Calculated properties

[DFT-r2SCAN] amorphous InGaZnO₄, Ga atom (with a share of the trapped electrons; neighbours O at 1.85, 1.90 and 1.95 Å; nearest metal In at 2.68 Å; 1.79 Å from the defect) at an O vacancy (charge 0; the missing O was bonded to 1 In, 1 Ga and 2 Zn; nearest metals Ga at 1.8 Å, In at 2.3 Å, Zn at 2.5 Å, Zn at 2.5 Å and Zn at 3.2 Å) (remark: a learned potential made the glass): excess s-electron population in the atomic sphere over that of the same atom in the absence of the defect = 0.13